DFT results

a free-standing (001) film of 6 cation layers cut from tetragonal (P42/nmc) ZrO2, indexed on a 3.6 × 3.6 × 5.2 Å cell, with 1 HCl taken up on each face per 26 Å² cell; r²SCAN+rVV10 (remark: not checked against measurements; the film left that phase as it relaxed, and what it became depends on the search; sensitive to the arrangement of H); unsigned vacuum potential jump ΔV_vac between opposite faces: 0.00 eV
isolated slab with 2 metal-atom layers built from bulk P21/c HfO2 in the (-111) orientation, 44 Å² surface cell, 4 H2O added to each of the top and bottom faces; HSE06 on r²SCAN+rVV10 geometries (remark: not checked against measurements; some molecules are loosely bound and turn easily; sensitive to the arrangement of H); unsigned vacuum potential jump ΔV_vac between opposite faces: 0.00 eV; change in ionization potential relative to the bare film (from the bulk VBM, averaged over both surfaces): -1.72 eV